Simulation summary

Formula	Symmetry	Case	Method	Remark	Result
HgAgCuSiS4	No. 82	-	HLE17	doubtful	hole conductivity effective mass (directional harmonic mean) 1.285 m_e
RuIr3	I4/mmm	-	HSE03	-	electronic density of states near the Fermi level (within about 0.4 eV) 0.704 states/eV per atom
GaCdInF6	No. 149	O replacing F, 1 in 18	r2SCAN	-	total magnetization of the cell 1 μB
InGaPSb	Pmm2	(100) surface, 6.3 Å film	SOGGA	doubtful	work function Φ 4.49 eV
AgSr2 (0 0 1) surface	No. 12	22.5 Å film	PBEsol	-	average nearest-neighbor distance ⟨d_NN⟩ 3.106 Å; film thickness measured between the outermost atomic centers 21.22 Å; closest atom–atom distance 2.832 Å
TaZr2HfSe8	No. 12	neutral vacant Se site (site 1 of 4), 24-atom cell, from the pure elements	r²SCAN+D3(BJ)	-	E_f 3.94 eV
Mg2SeTe	R-3m	(11-20) surface, 6.0 Å film	HISS	-	electron affinity 4.19 eV
SnCdAg2SSe3	No. 8	Fe replacing Sn, 1 in 4	r2SCAN	-	unit-cell parameter a 8.264 Å; lattice parameter b 8.386 Å; lattice constant c 7.370 Å; average bond length at the dopant site (4 nearest neighbors) 2.353 Å; relative change in mean atomic volume -2.232 %